the gas-phase abstraction W((CH3)3CN)2(N(CH3)2)2 + H → W((CH3)3CN)2(CH3NCH2)(N(CH3)2) + H2 by ωB97X-D3(BJ) => ΔS‡(298 K, 1 bar) relative to separated reactants on the doublet surface -90.5 J/(mol K), zero-point energy correction to the activation enthalpy from separated reactants (doublet pathway) -5.6 kJ/mol
vapor-phase conversion of RhH(CO)₃ into RhH₂(CH₃O)(CO)₃ via CH₃OH oxidative addition by ωB97X-D3(BJ) => molar activation entropy from infinitely separated reactants along the singlet reaction path at 1 bar and 298 K -161.0 J/(mol K), ΔZPVE from the separated reactants to the singlet TS -5.5 kJ/mol
gas-phase reaction Al(CH3CH(CH2)CH3)2(Me-amd) → Al(CH3NC(CH2)NCH3)(CH3CH(CH2)CH3) + CH3CH(CH3)CH3, Me-amd: N,N'-dimethylacetamidinate by PBE0-D3(BJ) (remark: the same calculation in ωB97M-V missed its lab check on main-group barriers) => ΔS‡ at 298 K and 1 bar for one step -37 J/(mol K)
gas-phase protolysis MoCp2Cl2 + CH3OH → Mo(CH3O)CpCl2 + CpH by ωB97X-D3(BJ) => standard entropy of activation at 298 K (p° = 1 bar) on the triplet surface with respect to infinitely separated reactants -159.4 J/(mol K), zero-point correction to the triplet barrier height measured from the separated reactants -14.0 kJ/mol
metathesis reaction WH₂Cl₄ + SiH₄ → WH₃Cl₃ + SiH₃Cl in the gas phase by ωB97X-D3(BJ) => molar activation entropy from infinitely separated reactants along the singlet reaction path at 1 bar and 298 K -161.7 J/(mol K), ΔZPVE from the separated reactants to the singlet TS 11.7 kJ/mol
gas-phase reaction of the iridium amidinate complex Ir(Me-amd)(CO)₂ with atomic hydrogen to form Ir(CH₃NC(CH₃)NCH₂)(CO)₂ and H₂, Me-amd: N,N'-dimethylacetamidinate by ωB97X-D3(BJ) => ΔS‡(298 K, 1 bar) relative to separated reactants on the doublet surface -96.0 J/(mol K), zero-point energy correction to the activation enthalpy from separated reactants (doublet pathway) -5.6 kJ/mol
metathesis reaction NbF₅ + SiCl(CH₃)₃ → NbClF₄ + SiF(CH₃)₃ in the gas phase by ωB97X-D3(BJ) => molar activation entropy from infinitely separated reactants along the singlet reaction path at 1 bar and 298 K -166.9 J/(mol K), ΔZPVE from the separated reactants to the singlet TS 2.9 kJ/mol
metathesis reaction CuI + SiCl₄ → CuCl + SiCl₃I in the gas phase by ωB97X-D3(BJ) => molar activation entropy from infinitely separated reactants along the singlet reaction path at 1 bar and 298 K -143.5 J/(mol K), ΔZPVE from the separated reactants to the singlet TS 1.2 kJ/mol
silylation channel of the gas-phase CuI + SiH₂Cl₂ reaction leading to Cu(SiHCl₂) + HI by ωB97X-D3(BJ) => molar activation entropy from infinitely separated reactants along the singlet reaction path at 1 bar and 298 K -127.2 J/(mol K), ΔZPVE from the separated reactants to the singlet TS -7.3 kJ/mol
gas-phase abstraction Ni(Me-amd)2 + CH3 → Ni(CH3NC(CH3)NCH2)(Me-amd) + CH4, Me-amd: N,N'-dimethylacetamidinate by ωB97X-D3(BJ) => ΔS‡(298 K, 1 bar) relative to separated reactants on the doublet surface -128.2 J/(mol K), zero-point energy correction to the activation enthalpy from separated reactants (doublet pathway) -2.9 kJ/mol
AlF₃ + PH₃ → Al(PH₂)F₂ + HF (gas-phase protonolysis) by ωB97X-D3(BJ) => molar activation entropy from infinitely separated reactants along the singlet reaction path at 1 bar and 298 K -141.1 J/(mol K), ΔZPVE from the separated reactants to the singlet TS 1.3 kJ/mol
gas-phase protolysis SiCl(CH3)3 + CH3C(O)OH → Si(CH3)3(OC(CH3)(O)) + HCl by ωB97X-D3(BJ) => molar activation entropy from infinitely separated reactants along the singlet reaction path at 1 bar and 298 K -179.2 J/(mol K), ΔZPVE from the separated reactants to the singlet TS 3.5 kJ/mol